First-principles data

Task: estimate the HSE06 ΔSCF on r²SCAN+rVV10 geometries result for a surface Ti atom (bonded to 5 O, and to N of the adsorbate; 1.6 Å below the adsorbate-free surface's top heavy atom) beside intact adsorbed trisilylamine on hydroxylated anatase TiO<sub>2</sub> (001) facet with 4.7 singly coordinated OH groups per nm² (0.78 nm⁻² coverage) (remark: its lab check passed, but had no case like this; the real surface's full reconstruction is left out; its calibration, in a metal, may not carry over; less sure for a transition metal in a compound).
Answer: Ti 2p3/2 binding energy (referenced to the vacuum level of the adsorbate-free surface, calibrated to one measured line) 463.67 eV

Q: What does r²SCAN+rVV10 give for the band of the C-H stretch of CH3 bonded to C (the lower in wavenumber of 2 such; one mode per cell) at the reacting site after the step ZnEt2 → ZnEt* + Et* on pristine Mo(110) slab (supercell cross-section 1.1 nm²) (remark: the product may have lower forms)?
A: The mean bond distance of the stretching bonds is 1.155 Å and the longitudinal Cartesian force constant between the bonded atoms is 16.0 eV/Å².

Task: estimate the HSE06-D3(BJ)//r²SCAN+rVV10 result for the reaction O-H* + O-Pd(hfac)* → (O)2Pd* + Hhfac (later ligand exchange; following O-H* + Pd(hfac)2 → O-Pd(hfac)* + Hhfac; the grafted Pd is bonded to one O and one OH of the surface) on a-SiO<sub>2</sub> at a surface coverage of 4.1 OH/nm² (slab area 1.45 nm² per cell) (remark: one patch of a glass that a learned potential made).
Answer: computed thin-slab band gap including surface states before the reaction 3.99 eV, highest occupied level of the slab relative to the vacuum level before the reaction -7.55 eV, vacuum-referenced LUMO level of the slab prior to the reaction -3.56 eV and computed transition-state bandgap of the thin slab with surface states included 3.31 eV

Task: estimate the PBE0-D3(BJ)/SMD//B3LYP-D4 result for the aqueous cleavage of the Si-O bond of Si(OSiH3)3-OSiH3 (a cluster model of SiO2) by HO2⁻ (keeping its O-O bond) (3 further explicit waters, etchant at 1 mol/L, associative path) (remark: this method missed its lab check; the change with temperature is unreliable).
Answer: log10(k<sub>Eyring</sub>/s⁻¹) per bond at 80 °C with 1 mol/L etchant 2.2

Task: estimate the ωB97M-V/SMD//B3LYP-D4 result for the intermediate in the aqueous cleavage of the Si-Br bond of Si(SiH3)3-Br (a cluster model of silicon after a halogen's etch) by H3PO4 (3 further explicit waters, etchant at 1 mol/L, associative path; at this point: adduct).
Answer: Wiberg bond order (WBO) of the silicon–bromine bond to the leaving group 0.26

Q: What does harmonic transition-state theory on rev-vdW-DF2 give for the reaction NiI2* → NiI* + I* on Ni/Si-terminated NiSi(010) (axes b < a < c) (remark: this method missed its lab check on barriers)?
A: The log10 of the forward rate coefficient in s⁻¹ at 200 °C is 10.6, the log10 of the forward rate coefficient in s⁻¹ at 300 °C is 10.9, the log10 of the forward rate coefficient in s⁻¹ at 400 °C is 11.2 and the log10 of the reverse reaction rate per site in s⁻¹ at unit coverages and 300 °C is 9.2.

Task: estimate the PBEsol at r²SCAN's lattice result for a Be–Cl defect pair (Be<sub>Ga</sub>–Cl<sub>O</sub>) in beta-gallium sesquioxide (net charge +2, Ga and O sites with coordination numbers 4 and 3 respectively, defect symmetry C1) (remark: the ground state's spin is unsure).
Answer: average Be–O bond length over 3 bonds to the defect Be 1.597 Å and chlorine–oxygen bond distance in the defect center 1.688 Å

Q: What does PBEsol give for a-Al<sub>3</sub>V (melt-quench structure, spins initialised parallel) (remark: a learned potential made the glass)?
A: The mean absolute magnetic moment per atom is 0.00 μB and the maximum local moment size is 0.21 μB.

Q: What does r²SCAN give for substitutional Ru on the Si sublattice at the (211) twin boundary in C11b WSi<sub>2</sub> (one impurity atom per 0.85 nm²) (remark: not checked against measurements)?
A: The effect of solute on work of separation, per solute atom, Rice-Wang (positive = cohesion-enhancing, negative = embrittling), without solute rearrangement to other surface sites is 1.43 eV, the segregation-induced change in ideal work of fracture per unit area, solute staying at its as-cleaved site is 0.27 J m-2 and the solute segregation energy to the free surface of WSi<sub>2</sub>, substitutional bulk reference, no migration to another surface site after cleavage (negative favours segregation) is -1.37 eV.

Q: What does DD-r²SCAN give for a substitutional Cd impurity (Cd<sub>Si</sub>) in diamond cubic elemental silicon (space group Fd-3m, no. 227) (total magnetization (μB): 2 for q = 0, 1 for q = -1) (remark: the spin is unsure; such values missed their lab check)?
A: The lattice relaxation energy in charge state 0, starting from the relaxed structure of charge state -1 is 0.10 eV, the S (q = 0, from the q = -1 geometry) is 5.6, the effective phonon frequency ħΩ for charge state 0 in the 0/-1 configuration coordinate diagram is 18 meV, the lattice relaxation energy in charge state -1, starting from the relaxed structure of charge state 0 is 0.13 eV, the S (q = -1, from the q = 0 geometry) is 5.8 and the effective phonon frequency ħΩ for charge state -1 in the 0/-1 configuration coordinate diagram is 22 meV.

Q: What does harmonic transition-state theory on optB88-vdW//rev-vdW-DF2 give for the dissociation of adsorbed C<sub>2</sub>H<sub>4</sub> into adsorbed CH<sub>2</sub>CH and H on the Hf/N-terminated HfN(100) surface (remark: the same calculation in rev-vdW-DF2 missed its lab check on barriers)?
A: The log10 of the forward rate coefficient in s⁻¹ at 200 °C is 3.6, the log10 of the forward rate coefficient in s⁻¹ at 300 °C is 5.2, the log10 of the forward rate coefficient in s⁻¹ at 400 °C is 6.4, the log10 of the reverse reaction rate per site in s⁻¹ at unit coverages and 300 °C is 6.2 and the log10 of the reactive uptake coefficient per gas-surface collision at T = 300 °C is -1.1.

Task: estimate the HSE06 result for V_O with added N near the a-Al<sub>2</sub>O<sub>3</sub>/a-InGa<sub>3</sub>Zn<sub>2</sub>O<sub>8</sub> interface (at a depth of 1.1 Å in amorphous InGa<sub>3</sub>Zn<sub>2</sub>O<sub>8</sub> from interface 1) (remark: one site in one model; a lower structure may be missing; the passivant doesn't stay bonded at the defect; includes a wider rearrangement of the stack; an unsure charge correction; not checked against measurements).
Answer: E<sub>bind</sub> of N (isolated-atom reference, positive = stable against loss of the atom), E<sub>F</sub> at the amorphous InGa<sub>3</sub>Zn<sub>2</sub>O<sub>8</sub> VBM 7.47 eV

Q: What does PBEsol on rescaled r²SCAN geometries give for an extra Br atom in amorphous W2N (mean over cells, without zero-point energy) (remark: not checked against measurements; the glass itself settled at a site, which makes this unsure; a most stable site has a host atom moved to another place, and a lower one may have been missed; a site's energy may be too low, if the glass itself settled; a learned potential made the glass)?
A: The solution energy E<sub>s</sub> per dissolved atom at the energetically preferred site, from Br<sub>2</sub> gas is 0.67 eV.

Task: estimate the ωB97X-D3(BJ) result for the Nb(NH<sub>2</sub>)<sub>3</sub>Cl<sub>2</sub>···NH<sub>3</sub> precursor complex on the gas-phase protolysis pathway to Nb(NH<sub>2</sub>)<sub>4</sub>Cl + HCl (singlet spin state).
Answer: d(H–Cl) for the bond formed by the reaction 2.64 Å and H-Cl MBO (bond formed on reaction) 0.00

Q: What does G0W0@ωB97X-D3(BJ)//ωB97X-D3(BJ) give for gaseous PdMe (name: methylpalladium) (remark: not checked against measurements)?
A: The binding energy of occupied level 7, counted from the highest, with levels of like energy grouped is 13.7 eV and the binding energy of occupied level 8, counted from the highest, with levels of like energy grouped is 21.4 eV.

Task: estimate the r²SCAN on r²SCAN+rVV10 geometries result for the reaction Zn-O + HCl → Zn-Cl + H-O of one molecule with one Zn-O bond in a-ZnSnO<sub>3</sub> (at a representative 2.1 Å Zn–O bond, attacked Zn coordinated by 6 O, leaving O by 3 Zn and 1 Sn at 89°, 107° and 148° to the bond) (remark: the same calculation in r2SCAN+rVV10 missed its lab check on reaction energies; a learned potential made the glass; other bonds change too; the search is unsure in glasses with a metal; the molecule falls apart with no barrier; the energy may include a settling of the glass).
Answer: ΔE<sub>rxn</sub> (vs. free molecule + empty glass, negative = favourable) 1.18 eV

Q: What does optB86b-vdW on r²SCAN geometries give for interstitial In diffusion in orthorhombic zirconium disilicide (ZrSi<sub>2</sub>) (space group Cmcm, no. 63) (with b the longest axis and c the shortest) (remark: not checked against measurements)?
A: The migration barrier within the (010) plane is 1.73 eV, the activation energy for migration in three dimensions is 2.14 eV and the transition-state solution energy of In, highest saddle, vs. elemental bulk In is 5.64 eV.

Task: estimate the PBEsol on HSE06 geometries result for a F–Si defect pair (F<sub>O</sub>–Si<sub>Hf</sub>) in hafnium zirconate (HfZrO<sub>4</sub>) (space group Pc, no. 7) (polar orthorhombic phase, Hf and Zr in alternate (001) planes, charge 0, spin 1/2, on the O site with 2 Hf and 1 Zr at a mean 2.11 Å, about C1 symmetry, nucleus: Si with 3 O at 1.68 to 1.72 Å, part of the defect and with the most spin) (remark: this charge is never the stable one).
Answer: spin density integrated over the atom's Voronoi cell 0.549 electrons

Q: What does r²SCAN give for diamond-structure Ge (Fd-3m) in which Cd replaces 0.781% of the atoms (N_Cd = 3.4×10²⁰ cm⁻³) (regularly spaced neutral dopants, constrained to the pristine r2SCAN cell, no SO coupling, CBM assigned to the L point) (remark: not checked against measurements)?
A: The E<sub>V</sub>(doped) − E<sub>V</sub>(undoped) with the host cores aligned is 0.195 eV, the unfolded spectral weight of the valence band maximum is 75 %, the Cd character of the VBM is 5.7 %, the CBM energy of the doped crystal relative to the pristine CBM, after alignment at the host cores is 0.036 eV, the conduction-band-edge spectral weight after doping is 96 % and the cadmium character of the conduction band edge is 0.2 %.

Q: What does HSE06 give for Ir substituting for Sr (Ir<sub>Sr</sub>) in tausonite (strontium titanium trioxide) (remark: spin-orbit coupling matters here, and is left out; less sure for a partly filled d or f shell; the host's gap is unsure)?
A: The transition level ε(+1/−1) measured from the VBM is 2.45 eV and the transition level ε(+1/−1) measured down from the CBM is 0.88 eV.

Q: What does PBEsol on r²SCAN+rVV10 geometries give for the IrO<sub>2</sub>/o-Hf<sub>0.5</sub>Zr<sub>0.5</sub>O<sub>2</sub>/IrO<sub>2</sub> stack in short circuit ((001)-oriented Pca2_1 film, O-terminated (100) electrodes) (8 cation planes thick, ordered alloy, rutile IrO2 strained to fit the film, abrupt single-domain model, polarization counted from cubic fluorite, with 1/2 O removed and 1/2 F added for each outermost cation at its top interface, polarized away from the top interface) (remark: not checked against measurements; the reference film became distorted at an interface; includes any change in the interface's reconstruction)?
A: The energy change from the stoichiometric interface (relative to O2 and F2 at 0 K, uncorrected) is -1.13 eV per O replaced.

Q: What does r²SCAN+rVV10 give for the reaction GeH4(g) → GeH3* + H* (dissociative adsorption; GeH3 goes to the Al adatom and H to the N rest atom) at an adatom and the nearest rest atom (bare Al and bare N) on clean Al-adatom AlN(000-1)-(2×2) surface (periodic surface cell, 1.00 nm²) (remark: other bonds change too; the product isn't quite the equation's)?
A: The ΔZPE of reaction (separated reactants → product) is 0.09 eV.

Task: estimate the LAK with a full core hole on r²SCAN geometries result for an O atom (neighbours In at 2.05 Å (which has 5 O), In at 2.07 Å (5 O), In at 2.09 Å (6 O)) in amorphous In<sub>2</sub>O<sub>3</sub> (pristine structure from quench run 6, 1 eV line broadening, absolute energy scale set by the measured peak of ZnO) (remark: such values missed their lab check; a learned potential made the glass).
Answer: photon energy at which the O K-edge absorption cross section first reaches 0.25 Mb 531.41 eV, centroid energy of the O K-edge absorption spectrum between 528 and 548 eV 538.52 eV, photon energy of the 1st of 3 absorption maxima at the oxygen K edge 533.4 eV, hν at the 2nd of 3 O K-edge absorption maxima 539.8 eV and O K-edge XAS peak energy E<sub>peak</sub> (3rd of 3) 546.0 eV

Q: What does RPBE//rev-vdW-DF2 give for the reaction Rh(CH2CHCH2)(CO)2* → Rh(CO)2* + CH2CHCH2* on Si-terminated MnP-type RhSi(011) (axes b < a < c) precovered with 7.6 I per nm² (cell cross-section 1.58 nm^2) (remark: the surface itself rearranges; the layer rearranges into a higher form than its reference, and a lower one may exist; only an estimate, as no saddle converged; it binds differently on the clean surface)?
A: The coverage-induced shift of the transition-state energy from its clean-surface value, both relative to the gas phase is 5.63 eV.

Task: estimate the LDA result for Ba-substituted Pbca Hf<sub>0.5</sub>Zr<sub>0.5</sub>O<sub>2</sub> (antipolar orthorhombic), Ba/(all cations) = 3.12%, compensating O vacancy site fraction = 1.56% (coherent with the (001) plane of the polar phase at -1% biaxial strain, in its own most stable orientation, one SQS supercell (Zr<sub>16</sub>Hf<sub>15</sub>BaO<sub>63</sub>)) (remark: not checked against measurements).
Answer: energy above the polar Pca2_1 film -19.9 meV per formula unit

Q: What does transition-state theory with Eckart tunneling on ωB97M-V//ωB97X-D3(BJ) give for the gas-phase protolysis MoF6 + HBr → MoBrF5 + HF (remark: this method missed its lab check on rates; part of the path wasn't followed, so the barrier may be higher)?
A: The log10 per-collision reaction probability (HPL, 100 °C) is -17.0, the log10 per-collision reaction probability (HPL, 200 °C) is -14.2, the log10 per-collision reaction probability (HPL, 300 °C) is -12.3 and the log10 per-collision reaction probability (HPL, 400 °C) is -10.9.

Task: estimate the r²SCAN result for H in an interstitial position (H<sub>i</sub>) in cuprite (red copper oxide) (M<sub>tot</sub> = 0 μ_B at q = +1, M<sub>tot</sub> = 1 μ_B at q = 0, metastable state at q = 0) (remark: one vibration describes it poorly; such values missed their lab check).
Answer: S (q = +1, from the q = 0 geometry) 27, effective phonon frequency ħΩ for charge state +1 in the +1/0 configuration coordinate diagram 15 meV and effective phonon frequency ħΩ for charge state 0 in the +1/0 configuration coordinate diagram 12 meV

Q: What does RPBE on rescaled r²SCAN geometries give for a free-standing 0.74 nm thick (010) film of Ni2Si (space group Pnma) (4 atomic layers)?
A: The DOS at E<sub>F</sub> is 0.783 states/(eV atom).

Task: estimate the r²SCAN-D4//ωB97X-D3(BJ) result for gaseous FeCpMe(CO)2⁻ (doublet, anion of: dicarbonyl(cyclopentadienyl)(methyl)iron).
Answer: E<sub>el</sub>(quartet) − E<sub>el</sub>(doublet) 0.70 eV

Task: estimate the DD-PBE0 result for F occupying the oxygen site in amorphous 5:1:3 In-Ga-Zn oxide (remark: a learned potential made the glass; not checked against measurements; the sites that gave a value needn't be typical; some of the neutral vacancies are shallow in r2SCAN, and may ionise in a larger cell).
Answer: standard deviation over sites of the Fermi level, counted upwards from the conduction band minimum, at which the ion takes two electrons and parts into a neutral O vacancy and a distant ion (charge +1) 0.27 eV

Q: What does r²SCAN+rVV10 give for TiCp(NMe2)3 adsorbed on bare C54-TiSi2(001) (not dissociated, surface concentration 0.64E14 cm-2) (remark: partly dissociated, with a bond stretched by over 18%; the thin slab distorts; the surface is metastable, as it has a lower form; at best metastable, as a reacted form is lower in r2SCAN+rVV10; a bond of the surface opens)?
A: The d<sub>min</sub>(Ti_ads-Si_surf) is 2.75 Å, the d<sub>min</sub>(C_ads-Ti_surf) is 2.29 Å, the d<sub>min</sub>(N_ads-Ti_surf) is 2.23 Å, the largest change in titanium-carbon bond length on adsorption is 2.355 Å, the largest change in titanium-nitrogen bond length on adsorption is 0.120 Å and the largest change in carbon-nitrogen bond length on adsorption is 0.032 Å.

Q: What does ωB97M-V/SMD//B3LYP-D4 give for Si–N bond cleavage by OH⁻ at Si(NH<sub>2</sub>)<sub>2</sub>-NH in the Si(NH<sub>2</sub>)<sub>2</sub>NH(SiH<sub>2</sub>NH)<sub>3</sub> ring (silicon nitride cluster model) in aqueous solution (plus 3 explicit H2O, etchant conc. 1 M, proceeding associatively on a path other than the lowest found) (remark: this method missed its lab check; ωB97M-V's Si-N barriers are far below those from measured etch rates)?
A: The activation free energy at 25 °C (largest rise from the reactants or any earlier minimum) is 75.1 kJ mol⁻¹.